When the point defect S<sub>i</sub> in 2H-WS<sub>2</sub> (space group P6<sub>3</sub>/mmc, #194) (at the defect's most favorable μ limit) is calculated with r2SCAN+rVV10 with HSE06 band edges (remark: further charges may be stable), the energy of defect formation with the Fermi level at the gap centre is 2.84 eV.

When the point defect Sb<sub>Ag</sub> in Ag<sub>3</sub>SbSe<sub>2</sub>S<sub>2</sub> (space group C2, #5) (Wyckoff position 2a at (0, 0, 0), chemical potentials most favourable to the defect) is calculated with r2SCAN+rVV10 with HSE06 band edges (remark: further charges may be stable; From another starting structure this defect rearranged the whole cell, so a lower form exists, its energies are upper limits, and its levels may be wrong), the E<sub>form</sub> at the VBM (q = +2) is 0.55 eV, the E<sub>form</sub> at the VBM (q = +1) is 1.00 eV and the E<sub>form</sub> at the VBM (q = 0) is 1.43 eV.

We ran HSE06 on β-ReCl<sub>4</sub>(010) surface (outermost layer Cl, subsurface Cl, from the bulk band edges) and found that its electron affinity (EA) is 4.9 eV.

When the (100) surface of La3VO6 (space group Cmc21) (ending in half a plane of O over La, half a plane of O and LaVO2, from the bulk band edges) is calculated with r2SCAN+U, the electron affinity (EA) is 1.5 eV.